Task: estimate the ωB97X-D3(BJ) result for gaseous TaF4(OH)⁻ (doublet, anion of: tetrafluoro(hydroxo)tantalum).
Answer: maximum Hirshfeld spin population on a single F atom 0.05 and integrated spin density on the OH ligand (Hirshfeld partitioning) 0.07

Task: estimate the LAK on r2SCAN geometries result for an O atom (bonded to 3 Ga and 1 Zn; to 2 Ga and 1 Zn without the defect; 3.66 Å from the defect) at an O vacancy holding two H (charge +2; as one H on metal and a hydroxyl; the missing O was bonded to 2 Ga and 2 Zn; nearest metals Ga at 1.8 Å, Zn at 2.6 Å, Zn at 2.9 Å, Ga at 3.0 Å and Zn at 3.1 Å) in amorphous oxide of Ga and Zn in the atomic ratio 1:1 (remark: such values missed their lab check; a learned potential made the glass).
Answer: ¹⁷O quadrupolar coupling constant C_Q -3.98 MHz

Q: What does r2SCAN+rVV10 give for perovskite SrHfO3 with 4 Ba for Sr in 8 formula units (one quasi-random cell, stress-free, space group Pmm2) (remark: not checked against measurements)?
A: The VBM O fraction is 0.97, the CBM Hf fraction is 0.85, the CBM O fraction is 0.06 and the CBM Sr fraction is 0.05.

Q: What does PBEsol on HSE06 geometries give for copper substituting for hafnium (CuHf) in monoclinic hafnium oxide (P2_1/c, no. 14) (charge -2, spin 1/2, about C1 symmetry, nucleus: Hf with 7 O at 2.01 to 2.27 Å, 3.6 Å from the atom with the most spin)?
A: The site spin magnetisation (Voronoi-cell integration) is 0.004 electrons.

Task: estimate the r2SCAN result for monolayer SnTe (SnS type) (armchair-direction strain of -2%, laterally clamped, geometry optimization from a polar state) (remark: not checked against measurements).
Answer: σ_AC (2D stress along armchair, positive for tension) -0.40 N/m and σ_zigzag (2D, tension positive) -0.34 N/m

Task: estimate the r2SCAN+rVV10 result for tetrakis(dimethylamido)hafnium adsorbed on a full inhibitor layer of (dimethylamino)trimethylsilane (bound by SiMe3(NMe2) + H* → SiC3H9* + C2H7N; 3.4 per nm²) on a-TiO2 slab with 4.1 surface OH per nm² (1.46 nm² of surface per supercell) (remark: not checked against measurements; one patch of a glass that a learned potential made).
Answer: energy of molecular adsorption, with negative values meaning bound -0.64 eV

Q: What does r2SCAN on r2SCAN+rVV10 geometries give for an O atom (bonded to Ru, and to Si of the surface) of intact adsorbed RuO4 on amorphous Si3N4 surface with 4.3 NH2 and 4.3 NH groups per nm² (θ = 0.86 nm⁻²) (remark: one small patch, and a learned potential made the glass; the surface is metastable, as it has a lower form; a bond of the surface opens; less sure, as electrons probably drifted into a level that the hole pulls down)?
A: The q_Bader(O) with the core hole (hole charge included) is -0.79 e and the adsorbate Bader electron gain in the core-hole state (overstates charge transfer) is 0.37.

Q: What does PBEsol give for the iron interstitial (Fe_i) in 4H-silicon carbide (P6_3mc, no. 186) (4H, q = -2) (remark: from a small supercell, whose images affect the defect strongly)?
A: The Fe-C bond length (3 nearest C atoms) is 2.00 Å, the Fe–C bond-stretching stiffness for each of the 3 C atoms closest to Fe is 10.8 eV/Å², the d(Fe–C) for the 4th nearest C atom is 2.02 Å, the Fe–C stretching force constant for the 4th nearest C atom is 10.6 eV/Å², the Fe-Si bond length (6 nearest Si atoms) is 2.21 Å and the Fe–Si bond-stretching stiffness for each of the 6 Si atoms closest to Fe is 5.9 eV/Å².

Q: What does r2SCAN give for sodium substituting for zinc (NaZn) in indium gallium zinc oxide (R3m, no. 160) (ordered model, q = -1)?
A: The on-site force constant of Na along the softest direction is 6.8 eV/Å², the middle eigenvalue of the on-site force-constant matrix of Na is 6.8 eV/Å² and the on-site IFC of Na (stiffest axis) is 8.1 eV/Å².

Task: estimate the RPBE on r2SCAN geometries result for substitutional Pt on the Ta site in amorphous Ta50Si20N30 (averaged over the different sites) (remark: not checked against measurements; a learned potential made the glass; sites were chosen for an easy hop of the host's atom).
Answer: migration barrier into a neighboring Ta vacancy 0.67 eV

Task: estimate the HSE06 (partly with r2SCAN force constants) + T-matrix and Boltzmann transport result for the silicon interstitial (Si_i) in carbon (Fd-3m, no. 227) (charge state -1, 1 unpaired electron, free-carrier scattering neglected) (remark: the same calculation in r2SCAN missed its lab check on dopants that give free carriers; leaves out scattering by the defect's spin or reorientation; from a small supercell, whose images affect the defect strongly).
Answer: defect concentration for a 10% reduction in lattice thermal conductivity at 300 K 1.2e+18 per cm³ and defect concentration for a 50% reduction in lattice thermal conductivity at 300 K 1.7e+19 per cm³

Q: What does HSE06 give for Hf_Zn-H complex near the a-Al2O3/a-InGaZn4O7 interface (distance from interface 1 into the amorphous InGaZn4O7: 2.3 Å) (remark: one site in one model)?
A: The net spin polarization N↑ − N↓ in charge state +3 is 0.00 μ_B.